First-principles data

- (111) L12 Ni3Fe surface, 6.0 Å film: PBEsol (remark: doubtful) spin polarization ratio near the Fermi energy -54.43 %
- (11-20) hexagonal NbMoN2 surface (P-6m2, hexagonal), 8.8 Å film: PBEsol average nearest-neighbor distance ⟨dNN⟩ 2.086 Å, slab thickness between the outermost nuclei 7.300 Å, minimum distance between any two atoms 2.017 Å